Computed values

crystal & space group & system & functional & remark & result \\
\hline
Cu(111) (clean surface) & - & C atom (bonded to 2 H, C and Ru) of intact adsorbed RuCpEt(CO)2, adsorbate coverage of 1.14 per nm² & r2SCAN on r2SCAN+rVV10 geometries & - & net Bader charge of the carbon atom in the ground state -0.10 e; final-state Bader charge of C, including the core-hole charge -1.03 e; increase in the adsorbate's Bader electron population with the core hole (an overestimate of the charge transfer) 0.76 \\
hydroxylated (0001) surface of α-Al₂O₃ with a bridging OH density of 15.3 nm⁻² & - & C atom (in a molecule with no bond to the surface; bonded to 2 H, N and C) of intact adsorbed BuNH2, adsorbate coverage of 0.73 per nm² & r2SCAN on r2SCAN+rVV10 geometries & - & net Bader charge of the carbon atom in the ground state 0.42 e; final-state Bader charge of C, including the core-hole charge -0.75 e; increase in the adsorbate's Bader electron population with the core hole (an overestimate of the charge transfer) 0.08 \\
4H-SiC & P6₃mc & Oᵢ-Ti_{Si} complex, 4H structure, charge state -2, at the silicon site coordinated by 4 carbon atoms at 1.88 to 1.89 Å & r2SCAN & - & Q_C (Bader, single atom at r = 3.6 Å from the defect centre) -2.73 e; Q_Si (Bader, single atom at r = 3.9 Å from the defect centre) 2.73 e; Q_C (Bader, single atom at r = 4.1 Å from the defect centre) -2.72 e \\
α-cristobalite SiO₂(101) surface with 2.4 OSi(CH3)3 and 2.4 OH groups per nm² & - & C atom (in a molecule with no bond to the surface; bonded to N and 2 C; C-N 1.35 Å, C-C 1.40 to 1.41 Å) of intact adsorbed benzotriazole, adsorbate coverage of 0.61 per nm² & r2SCAN on r2SCAN+rVV10 geometries & one of several forms of this termination & net Bader charge of the carbon atom in the ground state 0.35 e; final-state Bader charge of C, including the core-hole charge -0.79 e; increase in the adsorbate's Bader electron population with the core hole (an overestimate of the charge transfer) 0.08 \\
β-Si₃N₄ (0001) with surface densities of 6.0 nm⁻² for NH₂ and 6.0 nm⁻² for NH & - & C atom (in a molecule with no bond to the surface; bonded to 2 O and C) of intact adsorbed EtCOOH, adsorbate coverage of 0.67 per nm² & r2SCAN on r2SCAN+rVV10 geometries & - & net Bader charge of the carbon atom in the ground state 1.64 e \\
bare Ge(100), with buckled dimers (p(2×2)) & - & C atom (bonded to H and 2 C; C-C 1.36 to 1.48 Å) of intact adsorbed Pt(MeCp)Me3, coverage 0.78 per nm² & r2SCAN on r2SCAN+rVV10 geometries & partly dissociated, with a bond stretched by over 18%; at best metastable, as a reacted form is lower & net Bader charge of the carbon atom in the ground state 0.00 e \\
HfN & Fm3̄m & C on N's site at the coherent twin boundary through the cations on (111) & r2SCAN & - & carbon Bader net charge at the nearest site to the fault plane -2.24 e; nearest-neighbor distance of C on the site nearest the fault plane 2.213 angstrom; carbon Bader net charge away from the fault (bulk-like site) -2.32 e; C nearest-neighbour distance far from the fault plane 2.239 angstrom; relaxation volume Ω_rel in the bulk-like region distant from the fault 1.8 Å³ \\
Zr & P6₃/mmc & interstitial carbon (Cᵢ) diffusion, rate-limiting transition state for 3D diffusion, C adjacent to 5 Zr & r2SCAN & - & net Bader charge of carbon -1.99 e; Bader atomic volume of carbon 15.1 Å³ \\
hydroxylated (1̄11) face of monoclinic-phase HfO₂ bearing 2.3 terminal and 2.3 bridging OH groups per square nanometer & - & C atom (bonded to H and C, and to Hf of the surface) of intact adsorbed C2H2, adsorbate coverage of 0.76 per nm² & r2SCAN on r2SCAN+rVV10 geometries & a bond of the surface opens & net Bader charge of the carbon atom in the ground state -0.17 e; final-state Bader charge of C, including the core-hole charge -1.31 e; increase in the adsorbate's Bader electron population with the core hole (an overestimate of the charge transfer) 0.39 \\
Al(111) (clean surface) & - & C atom (in C8H13Pt; bonded to H, 2 C and Pt; one of 4 alike) of the adsorbed product of the step Pt(MeCp)Me3 → Pt(MeCp)Me2* + Me*, adsorbate coverage of 0.91 per nm² & r2SCAN on r2SCAN+rVV10 geometries & the product may have lower forms & net Bader charge of the carbon atom in the ground state -0.13 e; final-state Bader charge of C, including the core-hole charge -1.24 e; increase in the adsorbate's Bader electron population with the core hole (an overestimate of the charge transfer) 0.47; initial-state C 1s CLS range over like atoms (max − min) 0.31 eV \\
La₂O₃(0001) (hexagonal phase, clean surface) & - & C atom (bonded to 3 H and N; one of 6 alike) of intact adsorbed HfCp(NMe2)3, adsorbate coverage of 0.83 per nm² & r2SCAN on r2SCAN+rVV10 geometries & - & net Bader charge of the carbon atom in the ground state 0.37 e; initial-state C 1s CLS range over like atoms (max − min) 0.17 eV \\
GaAs(110) (clean surface) & - & C atom (bonded to 3 H and N; one of 6 alike) of intact adsorbed SiH(NMe2)3, adsorbate coverage of 0.74 per nm² & r2SCAN on r2SCAN+rVV10 geometries & - & net Bader charge of the carbon atom in the ground state 0.37 e; final-state Bader charge of C, including the core-hole charge -0.75 e; increase in the adsorbate's Bader electron population with the core hole (an overestimate of the charge transfer) 0.12; initial-state C 1s CLS range over like atoms (max − min) 0.39 eV \\
Si0.5Ge0.5(100), with OH on each dimer's Si and H on its Ge, on alternate sides of the row & - & C atom (in C4F6; bonded to 2 F and C) of reacted hexafluorobutadiene (inserted into a surface Ge-Si bond), coverage 0.82 per nm² & r2SCAN on r2SCAN+rVV10 geometries & one random arrangement of the alloy; other products may be lower & net Bader charge of the carbon atom in the ground state 1.06 e \\
InAs(110) (clean surface) & - & C atom (in C6H14N; bonded to H, N and 2 C; one of 2 alike) of the adsorbed product of the step SiH3(NiPr2) → SiH3* + NiPr2*, adsorbate coverage of 0.64 per nm² & r2SCAN on r2SCAN+rVV10 geometries & the product may have lower forms & net Bader charge of the carbon atom in the ground state 0.42 e; final-state Bader charge of C, including the core-hole charge -0.70 e; increase in the adsorbate's Bader electron population with the core hole (an overestimate of the charge transfer) 0.21 \\
bare NiSi(010), in the setting Pnma, whose b is the shortest axis & - & C atom (bonded to N and 3 C; one of 2 alike) of intact adsorbed W(NtBu)2(NMe2)2, coverage 0.44 per nm² & r2SCAN on r2SCAN+rVV10 geometries & the thin slab distorts; the surface is metastable, as it has a lower form; partly dissociated, with a bond stretched by over 18% & net Bader charge of the carbon atom in the ground state 0.37 e; final-state Bader charge of C, including the core-hole charge -0.67 e; increase in the adsorbate's Bader electron population with the core hole (an overestimate of the charge transfer) 0.62; initial-state C 1s CLS range over like atoms (max − min) 0.14 eV \\
Si(100)-(2×1), with one OH and one H on each dimer, and every OH on the same side of the row & - & C atom (in a molecule with no bond to the surface; bonded to 3 H and Si; one of 3 alike) of intact adsorbed SiMe3(OMe), coverage 0.85 per nm² & r2SCAN on r2SCAN+rVV10 geometries & the surface is metastable, as it has a lower form & net Bader charge of the carbon atom in the ground state -0.69 e; final-state Bader charge of C, including the core-hole charge -1.40 e; increase in the adsorbate's Bader electron population with the core hole (an overestimate of the charge transfer) 0.05; initial-state C 1s CLS range over like atoms (max − min) 0.34 eV \\
hydroxylated monoclinic ZrO2(-111), with 4.5 bridging OH per nm² & - & C atom (bonded to 2 O, and to O and Zr of the surface) of intact adsorbed CO2, coverage 0.75 per nm² & r2SCAN on r2SCAN+rVV10 geometries & a bond of the surface opens; less sure, as electrons probably drifted into a level that the hole pulls down & final-state Bader charge of C, including the core-hole charge 0.93 e; increase in the adsorbate's Bader electron population with the core hole (an overestimate of the charge transfer) 0.84 \\
TiN(111), with a full layer of NH in the places of the next N & - & C atom (bonded to 3 H and O; one of 4 alike) of intact adsorbed Hf(OMe)4, coverage 1.08 per nm² & r2SCAN on r2SCAN+rVV10 geometries & an idealized termination; the hole is probably overscreened in this small cell & final-state Bader charge of C, including the core-hole charge -0.55 e; increase in the adsorbate's Bader electron population with the core hole (an overestimate of the charge transfer) 0.37 \\
Ru(0001), with a quarter layer of O in hcp hollows (2×2) & - & C atom (in a molecule with no bond to the surface; bonded to 3 H and O) of intact adsorbed SiMe3(OMe), coverage 0.99 per nm² & r2SCAN on r2SCAN+rVV10 geometries & - & net Bader charge of the carbon atom in the ground state 0.43 e; final-state Bader charge of C, including the core-hole charge -0.62 e; increase in the adsorbate's Bader electron population with the core hole (an overestimate of the charge transfer) 0.30 \\
Ir(111) (clean surface) & - & C atom (in C8H20N2Si; bonded to 3 H and C; one of 4 alike) of reacted SiH2(NEt2)2 (split into C8H20N2Si (on Ir) and 2 × H (on Ir)), adsorbate coverage of 0.63 per nm² & r2SCAN on r2SCAN+rVV10 geometries & other products may be lower; a charge-transfer final state, so the main line may lie higher & final-state Bader charge of C, including the core-hole charge -1.07 e; increase in the adsorbate's Bader electron population with the core hole (an overestimate of the charge transfer) 0.43 \\
added carbon atom in amorphous Ta₅₀N₃₂O₁₈ & - & one cell, ground-state site, nearest neighbors Ta at 2.13, 2.17, 2.17, 2.18, 2.38 and 2.41 Å & r2SCAN & a most stable site has a host atom moved to another place, and a lower one may have been missed; a learned potential made the glass & QTAIM charge on C -1.89 e; approximate V̄_C per atom 5.0 Å³; max. displacement u_max of the host atoms (reached by N) 3.90 angstrom \\
hydroxylated wurtzite ZnO(0001) (5.6 bridging OH/nm²) & - & C atom (in C8H24N4Ta; bonded to 3 H and N; one of 8 alike) of the adsorbed product of the step O-H* + Ta(NMe2)5 → O-Ta(NMe2)4* + HNMe2, adsorbate coverage of 0.92 per nm² & r2SCAN on r2SCAN+rVV10 geometries & the slab has an unscreened polarization field; the product may have lower forms & net Bader charge of the carbon atom in the ground state 0.42 e; final-state Bader charge of C, including the core-hole charge -0.74 e; increase in the adsorbate's Bader electron population with the core hole (an overestimate of the charge transfer) 0.14; initial-state C 1s CLS range over like atoms (max − min) 0.47 eV \\
hydroxylated anatase TiO2(001), with 4.7 terminal OH per nm² & - & C atom (in C4H10AlO; bonded to H, O and 2 C) of the adsorbed product of the step O-H* + AlMe2(OiPr) → O-AlMe(OiPr)* + CH4, coverage 0.78 per nm² & r2SCAN on r2SCAN+rVV10 geometries & the real surface's full reconstruction is left out; the product may have lower forms & net Bader charge of the carbon atom in the ground state 0.48 e; final-state Bader charge of C, including the core-hole charge -0.58 e; increase in the adsorbate's Bader electron population with the core hole (an overestimate of the charge transfer) 0.10 \\
amorphous InGaZnO₄ with 6.9 OH groups/nm² & - & C atom (in C6H16N2Zr; bonded to 3 H and N; one of 2 alike) of the adsorbed product of the step O-H* + O-Zr(NEtMe)3* → (O)2Zr(NEtMe)2* + HNEtMe (earlier: Zr(NEtMe)4 binds at O-H and loses NEtMe as HNEtMe), adsorbate coverage of 0.86 per nm² & r2SCAN on r2SCAN+rVV10 geometries & one small patch, and a learned potential made the glass; the surface is metastable, as it has a lower form; the product may have lower forms & net Bader charge of the carbon atom in the ground state 0.36 e; final-state Bader charge of C, including the core-hole charge -0.78 e; increase in the adsorbate's Bader electron population with the core hole (an overestimate of the charge transfer) 0.11 \\